Calculated properties

When the band of the Hf-N stretch of N bonded to two C and Hf (mixed with the skeletal bend at N bonded to two C and Hf; N-C stretch of CH2 bonded to C and N; the lower in wavenumber of 2 such; 2 modes per cell) at the reacting site before the step O-H* + O-Hf(NEtMe)3* → (O)2Hf(NEtMe)2* + HNEtMe (earlier: Hf(NEtMe)4 binds at O-H and loses NEtMe as HNEtMe) on amorphous SiO2 with 4.1 OH per nm² (1.5 nm² cell) is calculated with rev-vdW-DF2 (remark: one small patch, and a learned potential made the glass), the mean length of the stretching bonds is 2.054 Å.